Computed values

[vdW-DF] Cu4Cd2HfSnS8 [Amm2] (remark: doubtful: it includes the strain energy of another functional's geometry): Cu₂CdSnS₄–Cu₂CdHfS₄ mixing energy (I4̄2m endmembers as reference) = 0.629 meV per atom